Calculated properties

| Crystal | Symmetry | Method | Remark | ΔE_f [eV per atom] |
|---|---|---|---|---|
| SnW3Se8 | P-3m1 | optB88-vdW | doubtful: it includes the strain energy of another functional's geometry | -0.18 |
| Mo5TaW4 | P4/mmm, No. 123 | HSE06 hybrid DFT | doubtful: it includes the strain energy of another functional's geometry | -0.07 |
| Ta4W5 | I4/mmm, No. 139 | r2SCAN+SOC | doubtful: it includes the strain energy of another functional's geometry | -0.07 |
| AlCu2GaPd2Zr2 | P-4m2, No. 115 | DFT-LDA | doubtful: it includes the strain energy of another functional's geometry | -0.59 |
| FeHf3Se2Zr3 | P31m, No. 157 | GGA-PBEsol | - | -0.70 |
| InAu2Sb | Pmmn | r2SCAN meta-GGA | doubtful: it includes the strain energy of another functional's geometry | -0.16 |
| Al2CoCu | Cmme, No. 67 | MACE-MPA-0 (machine-learned potential) | - | -0.39 |
| As2Ba8HgP6Zn3 | P1, No. 1 | SevenNet-0 (machine-learned potential) | - | -0.92 |
| CaRb2Se4Zn2 | C2/m, No. 12 | r2SCAN+rVV10 | - | -1.39 |
| CoCu2Ni | P2/m, No. 10 | AM05 | doubtful: it includes the strain energy of another functional's geometry | 0.10 |
| LaO6OsRa2 | Fm-3m, No. 225 | r2SCAN meta-GGA | not the ground state | -2.63 |
| Al8CoNi4Rh | P2/m, No. 10 | PET-OMat-S (machine-learned potential) | - | -0.67 |
| BaGePd2 | R-3m, No. 166 | r2SCAN+rVV10 | doubtful: it includes the strain energy of another functional's geometry | -0.68 |
| Al3AsBiGaP2 | Cm, No. 8 | r2SCAN meta-GGA | - | -0.41 |
| GaPd2SbTi2 | I-42d, No. 122 | HSE06 hybrid DFT | doubtful: it includes the strain energy of another functional's geometry | -0.73 |
| AgAu3Ti2 | Imma, No. 74 | AM05 | doubtful: it includes the strain energy of another functional's geometry | -0.29 |